| Formula | Space group | Theory | Binding energy Eb of the lowest-energy direct exciton [eV] | Spectral position of the lowest-energy bright exciton [eV] | RI at 589 nm (incl. excitons) |
|---|---|---|---|---|---|
| C₄H₆ | C2/m, monoclinic | HSE06+BSE | 2.231 | 4.296 | 1.744 |